First-principles data

compound & space group & system & method & remark & CBM depth below vacuum [eV] & experiment \\
\hline
SnGeSb$_{2}$Te$_{5}$ & Cm, #8 & (010)-oriented surface, t$_{film}$ = 12.4 Å & DFT-r2SCAN & - & 4.06 & - \\
TiSnSe$_{4}$ & Imma, #74 & (110)-oriented surface, t$_{film}$ = 10.4 Å & DFT-PBE & - & 5.20 & - \\
diantimony trisulfide & - & nanosheet & HSE06@PBE & - & 4.01 & - \\
ZrSiC$_{2}$ & P3m1, #156 & (11$\bar{2}$0)-oriented surface, t$_{film}$ = 6.6 Å & DFT-PBEsol & - & 3.69 & - \\
chalcopyrite magnesium silicon arsenide & I$\bar{4}$2d, #122 & (110)-oriented surface, t$_{film}$ = 10.5 Å & DFT-r2SCAN & - & 4.28 & - \\
half-Heusler ScPdSb & - & (110)-oriented surface, t$_{film}$ = 4.4 Å & BLYP & - & 3.25 & - \\
Cd3S2Se & Imm2 & (010) surface, 12.6 Å film & HSE06@PBE & - & 4.31 & - \\
α-plumbic oxide & Pbcn, #60 & (100)-oriented surface, t$_{film}$ = 7.6 Å & DFT-HSE06 & - & 7.35 & - \\
ordered SnS$_{0.5}$Se$_{1.5}$ & Pm, #6 & nanosheet, 2L & PBE+D3(BJ) & doubtful & 5.20 & - \\
Sb2SeTe2 & R-3m & sheet, 3 layers & HSEsol & doubtful & 4.28 & - \\
MgZn$_{2}$O$_{3}$ & Cmc2$_{1}$, #36 & (100)-oriented surface, t$_{film}$ = 4.9 Å & WC & - & 3.86 & - \\
ordered CdS$_{0.8}$Se$_{0.2}$ & Imm2, #44 & (100)-oriented surface, t$_{film}$ = 4.2 Å & DFT-r2SCAN & - & 3.68 & - \\
boron monophosphide & - & nanosheet & DFT-HSE06 & - & 4.07 & - \\
W3S5Te & Cm & sheet, 2 layers & DFT (LDA) & doubtful & 3.40 & - \\
GaAl$_{2}$AsSb$_{2}$ & P3m1, #156 & (11$\bar{2}$0)-oriented surface, t$_{film}$ = 4.3 Å & DFT-PBE & - & 3.66 & - \\
BiSb3Se2Te4 & - & sheet & SCAN & - & 4.34 & - \\
SrMgSe$_{2}$ & P4/mmm, #123 & (110)-oriented surface, t$_{film}$ = 14.8 Å & revTPSS & - & 3.19 & - \\
C & Fd-3m & (110) surface, 5.0 Å film, hydrogen-capped & revPBE+D3(BJ) & - & 1.09 & - \\
2H-gallium monophosphide & - & (10$\bar{1}$0)-oriented surface, t$_{film}$ = 6.7 Å & PBE+D3(BJ) & - & 3.68 & GaP (cubic, F-43m): electron affinity = 4 eV \\
Cs$_{4}$PdNiSb$_{4}$ & C2/m, #12 & (010)-oriented surface, t$_{film}$ = 7.6 Å & DFT-PBE & doubtful: the cells may differ in a second way, such as a distortion that only some of them made, so their differences needn't come from the stated change & 1.62 & - \\
LaOBiTe$_{2}$ & P4/nmm, #129 & (110)-oriented surface, t$_{film}$ = 4.2 Å & DFT-PBEsol & doubtful: the cells may differ in a second way, such as a distortion that only some of them made, so their differences needn't come from the stated change & 4.13 & - \\
MgZn$_{5}$O$_{6}$ & P31m, #157 & (10$\bar{1}$0)-oriented surface, t$_{film}$ = 9.7 Å & PBEsol+D3 & - & 4.32 & - \\
rutile-type ZrO2 & P42/mnm & (001) surface, 8.1 Å film & DFT-PBE & - & 1.97 & ZrO2 (phase not stated): electron affinity = 2.4 eV \\
InGa2As3 & Imm2 & (010) surface, 18.7 Å film & HSE03 & - & 4.02 & - \\